First-principles data

Y2SSeH2 (11-20) [P-3m1], 7.5 Å film by GGA-PBEsol => valence band maximum below the vacuum level 5.0 eV
Pd5NiGeSi2 (010) [Amm2], 5.6 Å film by r2SCAN+rVV10 => surface formation energy 1.8 J/m2
TiV2Mn (100) [Immm], 8.8 Å film by WC => electronic DOS in a window of about ±0.2 eV centered on the Fermi energy 1.055 states/eV per atom, spin polarization near the Fermi level 21.51 %, largest single-site spin moment (m_max) 2.741 μB
Cu2ZrF8 [I422], (101) surface, 14.1 Å film by r2SCAN meta-GGA => surface formation energy 0.5 J/m2
Ir4RhAl5 (110) [P4/mmm], 4.2 Å film by rMS-RPBEl (remark: doubtful: it includes the strain energy of another functional's geometry) => surface formation energy 2.4 J/m2
Ag3PSe4 [Pmn21], Cr substituting for P, 1 in 4 by HSE06 hybrid DFT => calculated largest gap near EF 0.799 eV, calculated ε(lowest unoccupied) − ε(highest occupied) 0.042 eV, cell spin magnetic moment 1 μB, largest single-site spin moment (m_max) 2.549 μB
In5AlAs3Sb3 [Amm2], selenium-on-arsenic substitution (SeAs) (next to 6 In), 1 in 12 by r2SCAN meta-GGA (remark: doubtful: the cells may differ in a second way, such as a distortion that only some of them made, so their differences needn't come from the stated change) => electronic DOS in a window of about ±0.4 eV centered on the Fermi energy 0.339 states/eV per atom
Cr2Ag2SbS6 [C2/m] by PBEsol+SOC => net magnetic moment μ 0.5 μB per atom